Computed values

Zr6AlTe2 (P31m), neutral Al interstitial, 27-atom cell, from the pure elements by GGA-PBEsol => defect formation energy 2.63 eV
Hf3WAl8 (Cm), neutral hafnium-site vacancy (next to 12 Al, 1 Hf and 3 W), 36 atoms per supercell, pure elements as reference by r²SCAN => defect formation energy 2.63 eV
Hf5Sn3 (P63/mcm), neutral interstitial tin, 32-atom simulation cell, Hf-rich chemical potentials by HSE (remark: doubtful: it includes the strain energy of another functional's geometry) => defect formation energy 1.16 eV
tellurium tetrabromide (P-1), neutral tellurium-site vacancy, 30-atom simulation cell, Br-rich chemical potentials by HSE06+D3(BJ) (remark: doubtful: it includes the strain energy of another functional's geometry) => defect formation energy -0.20 eV
Mg3Ag2Ga4Al2 (P-3m1), neutral gallium-site vacancy (10-fold site), 44 atoms per supercell, pure elements as reference by r2SCAN+rVV10 (remark: doubtful: it includes the strain energy of another functional's geometry) => defect formation energy 0.18 eV
Hf3ZrS5Te3 (Pm), neutral S vacancy (site 2 of 5), 24-atom cell, from the pure elements by PET-OMat-S (machine-learned potential) (remark: doubtful: it includes the strain energy of another functional's geometry) => defect formation energy 3.60 eV
V3Pd2 (I4/mmm), neutral C interstitial, 25-atom cell, from the pure elements by r²SCAN => defect formation energy -0.32 eV
Ti2Pd2Ni2InAl (P-4m2), neutral Pd vacancy, 32-atom cell, from the pure elements by GGA-PBEsol => defect formation energy 1.56 eV